## the reaction NH2N* → NHN* + H* on Ru(0001)
rev-vdW-DF2 results
breaking N-H bond distance at the TS: 1.47 Å
ν_imag of the transition state (magnitude, slab frozen): 1277 cm^-1
total net Bader charge of the adsorbed species in the TS geometry: -0.63 e
ZPE correction to E_a,fwd: -0.23 eV

## the reaction NH2* + O* → NH* + OH* on Si-terminated CoSi2(111)
rev-vdW-DF2 results
breaking N-H bond distance at the TS: 1.46 Å
H···O distance in the TS geometry (bond making): 1.14 Å
ν_imag of the transition state (magnitude, slab frozen): 601 cm^-1
total net Bader charge of the adsorbed species in the TS geometry: -1.94 e
ZPE correction to E_a,fwd: -0.14 eV